Calculated properties

Compound	Space group	System	Theory	Remark	Result
Al6P2As3Sb	P3m1	V_Al⁰ defect (site 5 of 6), calculated in a cell of 48 atoms	r2SCAN	doubtful: the moment doesn't fit the electron count, so bands are partly filled on this k-mesh	net spin moment of the cell 1.222 μB; largest spin moment on one atom 0.373 μB
RaPdO3	P6_3mc	Cu_Pd defect, 1 out of 6	TASK	-	net spin moment of the cell 1.007 μB; largest spin moment on one atom 0.524 μB
Mn2Cr3FeO8	R-3m	V_Mn⁰ defect, calculated in a cell of 28 atoms	HSE06	-	net spin moment of the cell 11 μB; largest spin moment on one atom 4.197 μB
Rb3K2AuBi2	R-3m	V_Au⁰ defect, calculated in a cell of 32 atoms	TM	-	net spin moment of the cell 0.998 μB; largest spin moment on one atom 0.170 μB
α-calcium difluoride	-	Er_Ca defect, 1 out of 8	r2SCAN	-	net spin moment of the cell 2.073 μB; largest spin moment on one atom 2.165 μB
Ti2VO6	P4_2/mnm	H_i⁰ defect, calculated in a cell of 36 atoms	r2SCAN	-	net spin moment of the cell 5 μB; largest spin moment on one atom 0.965 μB
Fr2NaTlF6	Fm-3m	O_F defect, O doping level: 4.17%	r2SCAN	-	net spin moment of the cell 1 μB; largest spin moment on one atom 0.912 μB
PdNiF6	R-3	Pt_Ni defect, 1 out of 4	SCAN+rVV10	-	net spin moment of the cell 4 μB; largest spin moment on one atom 1.753 μB
LiMnSb	P4/nmm	S_Sb defect, 1 out of 8	HSE06	doubtful	net spin moment of the cell 0.000 μB; largest spin moment on one atom 4.352 μB
lithium iron(II) phosphate	Cmcm	Cr_Fe defect, 1 out of 4	r²SCAN+rVV10	-	net spin moment of the cell 16 μB; largest spin moment on one atom 3.560 μB
Ruddlesden-Popper Ba2ZrO4	I4/mmm	Gd substituting for Ba, 1 in 10	HSE06	doubtful	net spin moment of the cell 6.75 μB; largest spin moment on one atom 6.852 μB
LiYB4H16	P-42m	H_i⁰ defect, calculated in a cell of 44 atoms	LDA	-	net spin moment of the cell 1 μB; largest spin moment on one atom 0.209 μB
Cs2KCrBr6	Fm-3m	V_Cs⁰ defect, calculated in a cell of 30 atoms	PBEsol	-	net spin moment of the cell 8 μB; largest spin moment on one atom 2.740 μB
RbLi2BiCl6	R-3	Pb substituting for Bi, 1 in 4	PBEsol	-	net spin moment of the cell 1 μB; largest spin moment on one atom 0.200 μB
α-cristobalite germanium(IV) oxide	P4_12_12	V_Ge⁰ defect, calculated in a cell of 24 atoms	MS1	-	net spin moment of the cell 4 μB; largest spin moment on one atom 0.829 μB
MgMnC2O6	R-3	Fe_Mn defect, 1 out of 4	r²SCAN+rVV10	-	net spin moment of the cell 19 μB; largest spin moment on one atom 4.434 μB
silicon(IV) oxide	P6_322	Li_Si defect, 1 out of 12	optB88-vdW	-	net spin moment of the cell 3 μB; largest spin moment on one atom 0.583 μB
KZnB3O6	P-1	Bi substituting for Zn, 1 in 4	r²SCAN+D4	-	net spin moment of the cell 1 μB
Sr2RuAlO6	Fm-3m	Na_Sr defect, 1 out of 8	SCAN+rVV10	not the ground state	net spin moment of the cell 11 μB; largest spin moment on one atom 1.783 μB
zincblende boron monophosphide	F-43m	Cd_B defect, 1 out of 27	LDA	doubtful	net spin moment of the cell 0.003 μB; largest spin moment on one atom 0.000 μB
La3NiInSbS6	P1	middle pair	r2SCAN	not the ground state	net spin moment of the cell 4 μB; largest spin moment on one atom 1.355 μB
chalcopyrite CdSiAs2	I-42d	Y substituting for Cd, 1 in 8	r²SCAN+D3(BJ)	doubtful: the moment doesn't fit the electron count, so bands are partly filled on this k-mesh	net spin moment of the cell 0.826 μB; largest spin moment on one atom 0.135 μB
CuInSiO4	Imma	Al substituting for Si, 1 in 6	optB86b-vdW	-	net spin moment of the cell 0.932 μB; largest spin moment on one atom 0.202 μB
NaHCN2	Pbcm	N_C⁰ defect, calculated in a cell of 40 atoms	r2SCAN	-	net spin moment of the cell 1 μB; largest spin moment on one atom 0.265 μB
K2FeC4O4	Fddd	Mn_Fe defect, 1 out of 4	BLYP	-	net spin moment of the cell 1 μB; largest spin moment on one atom 0.291 μB
In3Ga2Al2P7	R3m	V_P⁰ defect (site 5 of 7), calculated in a cell of 42 atoms	r2SCAN	doubtful	net spin moment of the cell 0.333 μB; largest spin moment on one atom 0.043 μB
α-manganese(II) molybdate	C2/m	Al_Mn defect (site 2 of 2), Al doping level: 25%	PBEsol	not the ground state	net spin moment of the cell 14 μB; largest spin moment on one atom 3.937 μB
Ag2In2GeO6	C2/m	neutral In vacancy, 33-atom cell	r²SCAN+D3(BJ)	doubtful: the moment doesn't fit the electron count, so bands are partly filled on this k-mesh	net spin moment of the cell 1.39 μB; largest spin moment on one atom 0.197 μB
ferroelectric lithium metatantalate	R3c	Se_Li defect, 1 out of 8	PBEsol	-	net spin moment of the cell 1 μB; largest spin moment on one atom 0.336 μB
Na4CoO4	P-1	neutral Na vacancy (site 1 of 4), 36-atom cell	PBEsol	not the ground state	net spin moment of the cell 19 μB; largest spin moment on one atom 2.900 μB
Fe2AlGe	Fm-3m	Si_Ge defect, 1 out of 8	r2SCAN	doubtful	net spin moment of the cell 2.347 μB
Na2H4AlO4Cl	P4/nmm	neutral Cl vacancy, 48-atom cell	r2SCAN	-	net spin moment of the cell 1 μB; largest spin moment on one atom 0.019 μB